Calculated properties

- Tl2CaTe2 (space group R-3m), (0001) surface: r²SCAN surface energy 0.09 J/m²
- WVTi₂ (space group F4̄3m), (110) slab: r²SCAN surface energy 2.21 J/m²
- Al₂Fe₂SiB₆ (space group Cmmm), (001) slab: GGA-PBEsol surface energy 1.77 J/m²
- NaPb2LaSnSe5 (space group Cm), (010) surface: r²SCAN surface energy 0.24 J/m²
- Li2MgCrRe2B6P12 (space group P31m), (0001) surface, no spin: r²SCAN (remark: may be polar) surface energy 1.66 J/m²
- V₄ThO₁₂ (space group Pbcn), (101) slab: r²SCAN surface energy 0.40 J/m²
- SnAlCo₄Mn₂ (space group R3̄m), (011̄2) slab: r²SCAN surface energy 2.20 J/m²
- V3B8 (space group Fmmm), (011) surface: r²SCAN surface energy 2.84 J/m²
- AlBO3 (space group P6322), (11-22) surface: r²SCAN (remark: perhaps lowered by a distortion) surface energy 1.02 J/m²
- NiSi2 (space group Fm-3m), (111) surface, no spin: r²SCAN surface energy 1.14 J/m²
- Cd2ZnGaSi2As5S (space group P1), (010) surface: r²SCAN surface energy 0.73 J/m²
- gamma-BeCu, (110) slab: GGA-PBEsol surface energy 2.03 J/m²
- Al₅Cu₄Ni (space group C2/m), (100) slab, treated as non-magnetic: r²SCAN surface energy 1.75 J/m²
- W₂SmTlO₈ (space group C2/c), (110) slab: r²SCAN+rVV10 surface energy 0.90 J/m²
- 6H-SiC (space group P63mc), (20-21) surface: r²SCAN (remark: may be polar) surface energy 3.57 J/m² [measured: SiC (phase not stated): mean surface energy 2.8 J/m² (ceramic)]
- antifluorite Be₂B, (111) slab: GGA-PBEsol surface energy 2.06 J/m²